r2SCAN + Kubo-Greenwood on PBEsol geometries gives disorder due to antisite defects in NbSi$_2$ (P6$_2$22) (long-range order parameter 0.50, where 1 is ordered and 0 random, atoms at rest, averaged over directions) (remark: not checked against measurements; the lattice partly rebuilt itself on relaxing; not fully relaxed) a residual resistivity of 208 μΩ cm.